First-principles data

harmonic transition-state theory on optB88-vdW//rev-vdW-DF2 predicts that the breakup of surface-bound SiH(CH<sub>3</sub>)<sub>3</sub> into adsorbed SiH(CH<sub>3</sub>)<sub>2</sub> and CH<sub>3</sub> fragments on the (110) face of molybdenum already carrying 2.9 (CH<sub>3</sub>)<sub>3</sub>CN per square nanometer (surface cell area 1.75 nm²) (remark: the same calculation in rev-vdW-DF2 missed its lab check on clean surfaces' barriers; only an estimate, as no saddle converged; may be too fast, as any rise to the separated fragments isn't counted) has a log10 of the forward rate constant in s⁻¹ (200 °C) of -1.0, a log10 of the forward rate constant in s⁻¹ (300 °C) of 1.0, a log10 of the forward rate constant in s⁻¹ (400 °C) of 2.4 and a log10 of the reaction probability per collision from the gas (300 °C, if the layer doesn't block it) of -10.7.